Calculations on FrCs3Br4 [#65] with N12 (remark: without LO-TO splitting) yield an ω_max(Γ) of 93 cm^-1. Calculations on RbCa2Cl5 [#71] with HSE yield a calculated energy gap of 6.15 eV. Calculations on RhAsSe [#31] with HLE17 yield a calculated energy gap of 0.00 eV. Calculations on GaPSSe3 [#1] with GGA-PBEsol yield a mean atomic volume of 24.6 Å3/atom.